The etch step CH3F(g) → CH3 (on 2 Ni) + F (on 1 Si) (CH3F breaking its C-F bond) on bare NiSi(010), in the setting Pnma, whose b is the shortest axis (1.13 nm² cell) was studied in r2SCAN+rVV10 (remark: not checked against measurements; the surface is metastable, as it has a lower form), where its E$_{product}$ − E$_{reactants}$ for the same dissociation (reactants separated, product the lowest in energy found and possibly bonded otherwise than written) equals -3.57 eV.
Within RPBE//r2SCAN+rVV10, the etch step *ZrF4 + HF(g) → *ZrF4-F + H (on 1 O) (HF splitting its H-F bond) on monoclinic ZrO$_2$(-111) fluorinated to 18.0 F nm⁻² (before the step the site Zr has bonds of 1.97, 1.99 and 2.24 (to O) and 2.02, 2.07, 2.16 and 2.36 Å (to F), 1.33 nm² slab cell) (remark: not checked against measurements; an adsorbed atom ends beneath the surface; other bonds change too; the surface is metastable, as it has a lower form) is found to have a ΔE$_{min}$ of the same dissociation, separated reactants → lowest product found, any bonding of 0.77 eV.